First-principles data

compound	space group	case	experiment	method	remark	electron affinity [eV]
Ga2NP(11-20) slab	P3m1, no. 156	film thickness 7.0 Å	-	r²SCAN	-	4.1
orthorhombic CsPbBr3(010) slab	-	film thickness 4.5 Å	-	PBE	-	2.5
KYF4	R-3m	(11-20) surface, 8.1 Å film	-	LDA	-	1.4
rhombohedral Al4C3(11-20) slab	-	film thickness 8.4 Å	-	PBE+D3(BJ)	-	3.7
Sr2HfZrO6(001) slab	P21/c, no. 14	film thickness 8.8 Å	-	PBE	-	2.2
ordered Sc0.5In0.5N	-	(010) slab, ~9 Å thick, outermost Sc replaced by Y	-	PBE	-	2.0
AgSO3F	C2/m, no. 12	2D form, 2-layer-thick film	-	HSE06@PBE	-	4.1
SnO2	P3221	(0001) surface, 10.6 Å film	SnO2 (P42/mnm): electron affinity 4.8 eV	HSE06@PBE	-	5.5
HfSnMoS6	-	2D form	-	r²SCAN	-	5.6
CsO3Cl(100) slab	Pmn21, no. 31	film thickness 6.6 Å	-	PBEsol	-	1.1
MoSeTe	P-3m1	sheet, 1 layer	-	rVV10	doubtful	3.5
CdIn2Se4(101) slab	I-42m, no. 121	film thickness 15.9 Å	-	optB86b-vdW	-	5.1
InGa3AlAs5(010) slab	Cm, no. 8	film thickness 8.3 Å	-	PBE	-	3.9
CdZnSeTe(11-20) slab	R3m, no. 160	film thickness 8.6 Å	-	PBEsol	-	4.0
KCaCO3F	P-6m2	(11-20) surface, 5.2 Å film	-	vdW-DF-cx	-	1.2
cubic K2PtBr6(111) slab	-	film thickness 5.8 Å	-	HSE06@PBE	-	4.5